First-principles data

When Ni2AuSn4 (space group R-3m) is calculated with HSE06 hybrid DFT, the DOS within ~0.4 eV of E_F is 0.301 states/eV per atom.